Simulation summary

Task: estimate the HSE06 on r2SCAN+rVV10 geometries result for a t-ZrO2 (101) slab in vacuum (P42/nmc, 3 cation layers) (indexed on a 3.6 × 3.6 × 5.2 Å cell, bare) (remark: not checked against measurements; the k-mesh can miss a band edge).
Answer: electron affinity from the bulk CBM, averaged over both surfaces 2.58 eV

Q: What does HSE06 ΔSCF on r2SCAN geometries give for a Zn atom (neighbours O at 1.92, 1.95 and 2.34 Å; H at 1.64 Å; nearest metal Zn at 2.64 Å; 1.64 Å from the defect) at interstitial H (charge -1; as H on metal; nearest metals Zn at 1.6 Å, Zn at 1.8 Å, Zn at 3.3 Å, Ga at 3.4 Å and Ga at 3.7 Å) in amorphous InGaZnO4 with a low mass density of 5.24 g cm⁻³ (remark: not checked against measurements; a learned potential made the glass; usually not the lowest form at this charge; without the cell's charged background, about 0.2 eV higher per unit of positive charge)?
A: The Zn 2p core-level shift (CLS) from the mean Zn binding energy in the pristine film is 0.30 eV.

Task: estimate the rev-vdW-DF2 result for the reaction AlH2(Cp)* → AlH(Cp)* + H* on Al/Ir-terminated IrAl(110) (remark: the saddle has no imaginary mode on a rigid slab).
Answer: TS Al···H distance (bond cleavage) 3.17 Å, net adsorbate charge at the transition state from Bader analysis 0.14 e and ZPE correction to the forward barrier -0.07 eV

Task: estimate the hybrid DFT (HSE06) result for wurtzite Al0.67Sc0.33N with Be on 2.08% of the cation sites and O on 2.08% of the anion sites (stress-free, one quasi-random Al31Sc16BeN47O cell) (remark: this method missed its lab check).
Answer: computed Eg (counting any defect levels) 4.60 eV

Q: What does PBE0-D3(BJ)//ωB97X-D3(BJ) give for the gas-phase ion-pair formation e⁻ + Hthd → (CH3)3CC(OH)CHCO⁻ (rearranged) + tBu⁺ + e⁻ (parent molecule: 2,2,6,6-tetramethyl-3,5-heptanedione (enol)) (remark: not checked against measurements)?
A: The thermodynamic threshold (T = 0 K) is 7.40 eV.

Task: estimate the CCSD(T)//ωB97X-D3(BJ) result for the homogeneous gas-phase protolytic reaction between SiH2Cl2 and CH3CH(CH3)OH producing SiH2ClOCH(CH3)2 and HCl.
Answer: ΔH_rxn at 298 K -20.2 kJ mol⁻¹

Task: estimate the rev-vdW-DF2//r2SCAN+rVV10 result for the reaction SiH2Cl2(g) → SiHCl2* + H* (dissociative adsorption) at two top atoms that surface each other across a trough (bare Si and bare Si) on hydrogen-passivated silicon (110) surface outside the reaction site (1.25 nm² cell) (remark: r2SCAN+rVV10 missed its lab check on barriers; a barrierless path may exist).
Answer: transition-state energy relative to the adsorbed state -0.04 eV, saddle-point energy relative to the separated reactants -0.32 eV, reverse barrier 2.02 eV and effective energy barrier (largest climb from any state to any later state on the path) 0.00 eV

Task: estimate the ωB97M-V/SMD//B3LYP-D4 result for the ethylenediamine-assisted reaction Si(OH)3-OSiH3 + H2O (aq, Si-O cleavage, SiO2 cluster model) (3 further explicit waters, etchant at 1 mol/L, associative path) (remark: this method missed its lab check).
Answer: Δ‡G at 25 °C (greatest increase from the reactants or any preceding local minimum) 48.8 kJ mol⁻¹, log10 of the per-bond transition state theory rate in s⁻¹ at 25 °C in 1 M etchant 4.2 and log_10 of the per-bond second-order Eyring rate constant (M⁻¹ s⁻¹) at 25 °C in the dilute limit 4.2

Task: estimate the optB88-vdW//rev-vdW-DF2 result for CH3CH2CH2CH2* → CH3CH2CH2CH* + H* on the Al-terminated θ-CuAl2(001) surface (remark: not checked against measurements).
Answer: surface reaction energy ΔE, each adsorbate in its own cell 0.00 eV

Task: estimate the rev-vdW-DF2 result for adsorbed SiH2SiH2 on Si–Ti-terminated C54-TiSi2(131) (lattice constants ordered a < b < c) (remark: some starts fell apart, so it may be short-lived).
Answer: net atoms-in-molecules (AIM) charge of the adsorbate -0.50 e, ΔΦ_ads at an area of 1.11 nm² per adsorbate 0.04 eV and maximum harmonic vibrational wavenumber of the adsorbate 2124 1/cm

Task: estimate the hybrid DFT (HSE06) result for W_Al in Al7GaN8 (space group Cm, No. 8) (an ordered alloy, on the 4b site with 4 N neighbours at a mean 1.89 Å).
Answer: 0–0 transition energy for electron capture starting from charge state +2 3.00 eV, relaxation energy for electron capture in charge state +2 0.76 eV, ⟨ħω⟩ (e⁻ capture, initial q = +2) 93 meV, lower bound on the Huang–Rhys factor S for electron capture in charge state +2 8.1, classical electron capture barrier ΔEb (initial charge +2) 1.67 eV and emission maximum assuming radiative electron capture by a center of charge +2 2.25 eV

Q: What does PBE0-D3(BJ)//ωB97X-D3(BJ) give for gaseous ZrF4(NHMe2) (name: (dimethylamine)tetrafluorozirconium) (remark: not checked against measurements)?
A: The VIE is 10.96 eV and the adiabatic IP (cation fragments into a weakly bound complex) is 8.68 eV.

Q: What does ωB97X-D3(BJ) give for gaseous IrCp(CO)(PMe3)⁻ (doublet, anion of: carbonyl(cyclopentadienyl)(trimethylphosphine)iridium) (remark: the ion is at best metastable)?
A: The zero-point energy EZP is 5.577 eV.

Q: What does unimolecular rate theory on ωB97M-V//PBE0-D3(BJ) give for gaseous SiI3OC(CH3)(CHC(CH3)(O)) (10 Pa in 100 Pa of N2) (remark: this method missed its lab check on main-group rates; faster routes may be missing)?
A: The upper bound on the total one-step unimolecular decomposition rate constant, as log10(k/s⁻¹), at 100 °C is -1.6, the upper bound on the total one-step unimolecular decomposition rate constant, as log10(k/s⁻¹), at 200 °C is 2.3, the upper bound on the total one-step unimolecular decomposition rate constant, as log10(k/s⁻¹), at 300 °C is 4.8, the upper bound on the total one-step unimolecular decomposition rate constant, as log10(k/s⁻¹), at 400 °C is 6.1 and the temperature at which the upper bound on the total single-step unimolecular decomposition rate constant reaches 0.01 s⁻¹ is 90 °C.

Task: estimate the r2SCAN+rVV10 result for an O atom (bonded to C) of intact adsorbed CO on Ru(0001)-(2×2) with 0.25 ML of O in hcp sites (coverage 0.99 per nm²).
Answer: internuclear distance of the oxygen-carbon bond 1.15 Å and perpendicular height above the outermost heavy atom of the adsorbate-free substrate 1.9 Å

Task: estimate the DFT (r2SCAN) result for a free-standing 0.59 nm thick (001) film of NbAs (space group I41md) (4 atomic layers, unlike faces with the top one Nb-terminated, with 8.3 H atoms/nm² adsorbed in an ordered layer on the top face, 300 K, current along the less conductive in-plane <100> axis, by projection on atomic spheres) (remark: magnetic here, unlike the bulk, perhaps spuriously; functionals differ widely on its moments; very sensitive to the Fermi level).
Answer: ballistic conductance fraction on the H adatoms 0.3 %, proportion of the total ballistic conductance G_bal in atomic plane 1 from the top (a plane of niobium) 51.5 %, proportion of the total ballistic conductance G_bal in atomic plane 2 from the top (a plane of arsenic) 5.5 %, proportion of the total ballistic conductance G_bal in atomic plane 3 from the top (a plane of niobium) 27.8 % and proportion of the total ballistic conductance G_bal in atomic plane 4 from the top (a plane of arsenic) 14.8 %

Task: estimate the r2SCAN+rVV10 on rev-vdW-DF2 geometries result for an ordered monolayer of the carboxylic acid C13H26O2 (R-COOH → RCOO* + H*, R = dodecyl, H* on a surface anion) on (001) face of bare monoclinic HfO2 (3.79 molecules per nm², 1 per cell) (remark: not checked against measurements; includes a rearrangement of the surface).
Answer: ΔE_rxn per molecule (vs uncoated surface + gas, negative if favourable) -3.64 eV

Task: estimate the LAK + defect scattering theory result for Al_Ni in Ni2Si (space group Pnma, No. 62) (the 4c Ni site whose nearest neighbor is Si at 2.32 Å) (remark: not checked against measurements).
Answer: average residual resistivity per at.% over crystal directions, dilute limit 14.9 μΩ cm per at.%

Q: What does B2GP-PLYP-D3(BJ)//ωB97X-D3(BJ) give for gas-phase RhF4 fragmenting into RhF3 and atomic fluorine (remark: not checked against measurements)?
A: The bond dissociation energy at 0 K is 2.72 eV.

Task: estimate the hybrid DFT (HSE06) result for monoclinic (P21/c) ZrO2 with La on 6.25% of the cation sites, Al on 6.25% of the cation sites and compensating vacancies on 3.12% of the O sites (stress-free, one quasi-random Zr28La2Al2O62 cell) (remark: not checked against measurements).
Answer: shortest lattice parameter of the pseudocubic cell 5.182 Å, intermediate axis length of the pseudocubic unit cell 5.206 Å and longest pseudocubic axis 5.306 Å

Task: estimate the DFT (r2SCAN) result for Ag_Co in CoSi2 (space group Fm-3m, No. 225) (remark: not checked against measurements).
Answer: E_f − E_f,min for Ag sites, Co-rich limit bounded by zero native defect formation energy 0.00 eV, E_f − E_f,min for Ag sites, Si-rich limit bounded by zero native defect formation energy 0.00 eV and defect formation energy relative to the lowest-energy Ag site, with chemical potentials halfway between their extremes 0.00 eV

Q: What does DD-r2SCAN give for Ge_Si in sinoite (Si2N2O) (in its lowest form at each charge) (remark: not checked against measurements)?
A: The relaxation volume in charge state 0 is 4.2 Å³, the rate of change of formation energy with (001) in-plane biaxial tensile strain at charge 0 is -66 meV/% and the formation energy change per unit tensile strain under [100] uniaxial stress, defect charge 0 is -29 meV/%.

Q: What does r2SCAN+rVV10//rev-vdW-DF2 give for SiH2F2* → SiH2F* + F* on Ru/Si-terminated RuSi(110) with the CsCl structure (remark: not checked against measurements)?
A: The surface reaction energy ΔE, each adsorbate in its own cell is 0.94 eV.

Q: What does LAK on r2SCAN geometries give for a Ga atom (neighbours O at 1.85, 1.86 and 1.90 Å; nearest metal Ga at 3.03 Å; 2.02 Å from the defect) with the most spin in its sphere at an O vacancy holding two H (charge +1; as H2; the missing O was bonded to 2 In, 1 Ga and 1 Zn; nearest metals Ga at 2.0 Å, Zn at 2.6 Å, In at 2.8 Å, In at 3.1 Å and In at 3.6 Å) in a-InGaZnO (In:Ga:Zn = 3:2:1) (remark: a learned potential made the glass; it may ionize in a larger cell; this form is never the stable one in HSE06)?
A: The atomic s spin population ρs in the PAW sphere is 0.142 electrons, the on-site p spin magnetisation within the PAW radius is 0.116 electrons and the l = 2 spin population in the atom's PAW augmentation sphere is 0.005 electrons.

Q: What does r2SCAN-D4//ωB97X-D3(BJ) give for the gas-phase association complex of NH3 and cyclo-(OSiH2OSiH2) preceding formation of NH2SiH2OSiH2OH (singlet; second reactant: a molecular model of a siloxane ring of two Si; surface modeled: silica) (remark: not checked against measurements)?
A: The relative enthalpy at 298 K (vs. separated reactants) is -43.9 kJ mol⁻¹.

Q: What does r2SCAN ΔSCF on HSE06 geometries give for a Zn atom (bonded to 4 O at 1.92 to 2.07 Å; 2.4 Å from the defect's centre; 6.1 Å into the amorphous InGaZnO4 from the interface) at an O vacancy with added H (charge +3; 6.3 Å into the amorphous InGaZnO4 from the interface) in a stack of all-amorphous SiO2-on-InGaZnO4 stack (remark: atoms' shifts narrowly missed their lab check; one small model of the interface; includes a wider rearrangement of the stack; atoms move off their sites; the passivant doesn't stay bonded at the defect)?
A: The ΔEB(Zn 2p) referenced to the average line position inside the a-InGaZnO4 layer without the defect is 0.60 eV.

Task: estimate the r2SCAN molecular dynamics result for a lattice C atom given an initial recoil energy in SiC (space group F-43m, No. 216) (bonded to 4 Si, 184-atom cell at 0 K, kicked about 3° off [100], 52° from pointing at a bonded neighbour, on a line that passes 0.2 Å from the C atom 4.3 Å ahead) (remark: not checked against measurements; from the kinematics of one head-on collision with a free atom).
Answer: minimum hydrogen ion kinetic energy to reach the recoil threshold for any stable defect 63.0 eV, minimum helium ion kinetic energy to reach the recoil threshold for any stable defect 24.0 eV, minimum boron ion kinetic energy to reach the recoil threshold for any stable defect 18.0 eV, minimum fluorine ion kinetic energy to reach the recoil threshold for any stable defect 19.0 eV, minimum argon ion kinetic energy to reach the recoil threshold for any stable defect 25.3 eV and minimum arsenic ion kinetic energy to reach the recoil threshold for any stable defect 37.8 eV

Q: What does r2SCAN+rVV10 give for 3-atom Ta cluster on the Cu(111) surface (lowest form found, unreacted with the surface) (remark: this method missed its lab check; rests on an intact structure that is metastable against reacting with the surface)?
A: The energy released per atom when isolated adatoms aggregate into the cluster (positive if exothermic) is 1.83 eV, the binding energy of one atom to the rest of the adsorbed cluster, relative to an isolated adatom (positive if bound) is 3.18 eV, the energy per atom relative to the bulk metal is 2.39 eV and the cluster binding energy per atom with respect to atoms in vacuum (> 0 if bound) is 5.91 eV.

Task: estimate the hybrid DFT (HSE06) result for the H_i-C_Ge complex in diamond-cubic Ge (space group Fd-3m, No. 227) (net spin 1 μB at charge 0 and 0 μB at charge -1, in a metastable form at charge -1) (remark: such values missed their lab check).
Answer: E_rel (q = 0, from the q = -1 geometry) 0.28 eV, mean number of phonons emitted (Huang–Rhys factor) on relaxing in charge state 0 from the charge -1 geometry 22, effective vibrational energy ħΩ of the charge 0 state along the 0/-1 configuration coordinate 13 meV, E_rel (q = -1, from the q = 0 geometry) 0.21 eV, mean number of phonons emitted (Huang–Rhys factor) on relaxing in charge state -1 from the charge 0 geometry 16 and effective vibrational energy ħΩ of the charge -1 state along the 0/-1 configuration coordinate 13 meV

Task: estimate the ωB97M-V//ωB97X-D3(BJ) result for the gas-phase dissociation SeMe(SiH3)⁺ → SeMe + SiH3⁺ (remark: not checked against measurements).
Answer: energy change on dissociation at 0 K 2.59 eV

Task: estimate the RPBE//rev-vdW-DF2 result for OH adsorbed on Si-terminated tetragonal MoSi2(112) precovered with 7.3 O per nm² (1.24 nm² cell) (remark: the same calculation in rev-vdW-DF2 missed its lab check on clean surfaces; the surface itself rearranges; the layer rearranges into a lower form than its reference; the layer has a lower arrangement that the search missed; may include a further rebuilding of the surface).
Answer: formation energy with H2O(g) and H2(g) as reference states -1.23 eV and ΔΔE_ads vs. clean surface (positive = weaker binding) -0.14 eV

Q: What does LAK on r2SCAN geometries give for an O atom (bonded to 3 Ga; 1.45 Å from the defect) at an O vacancy (charge +2; the missing O was bonded to 1 In and 2 Ga; nearest metals Ga at 1.7 Å, Ga at 1.8 Å, In at 2.1 Å, Ga at 3.0 Å and Ga at 3.2 Å) in amorphous In-Ga oxide (In:Ga = 1:1) (remark: such values missed their lab check; a learned potential made the glass)?
A: The C_Q (e²qQ/h) of ¹⁷O is 4.14 MHz.